Calculated properties

## Nb4As3N (space group C2)
PBE results
remark: doubtful: the cell and its end members may not have kept one structure
ΔE_mix vs. I41md NbN and I41md NbAs: 301.2 meV/atom